DFT results

The complex formed by germanium substituting for lanthanum and nitrogen substituting for oxygen in hexagonal La₂O₃ (charge +1, spin 1/2, on the O site with 4 La at a mean 2.39 Å, about C1 symmetry, nucleus: La with 6 O at 2.33 to 2.64 Å and 1 N at 3.26 Å, 3.26 Å from the atom with the most spin) was studied in HSE06 (remark: this charge is never the stable one; the isotropic part lacks core polarization), where its A_iso(¹³⁹La) equals -5.60 MHz and its anisotropic ¹³⁹La hyperfine coupling constant b (A∥ = a + 2b) equals 0.88 MHz.